Computed values

mTASK run on Mg2CdZn3S6 (Cm) finished: calculated largest eigenvalue gap in the neighborhood of the Fermi level = 4.193 eV, calculated energy of the lowest unoccupied state relative to the highest occupied state = 4.193 eV
PBE0 run on monoclinic Ba2CoSi2O7 finished: calculated largest eigenvalue gap in the neighborhood of the Fermi level = 5.289 eV, calculated energy of the lowest unoccupied state relative to the highest occupied state = 5.289 eV, max. atomic spin moment ms = 2.617 μB
LC-ωPBE run on double perovskite Sr2AlNbO6, Nb-site Sn (SnNb), site fraction 1/4 (remark: doubtful: the k-mesh, or the interpolation on it, may be too coarse) finished: calculated largest eigenvalue gap in the neighborhood of the Fermi level = 7.138 eV, cell spin magnetic moment = 0.500 μB
LC-ωPBE run on Sr4SnO6 (R-3c), Sn-site Ga (GaSn), site fraction 1/4 finished: calculated largest eigenvalue gap in the neighborhood of the Fermi level = 4.992 eV, calculated energy of the lowest unoccupied state relative to the highest occupied state = 4.691 eV, cell spin magnetic moment = 1 μB, max. atomic spin moment ms = 0.167 μB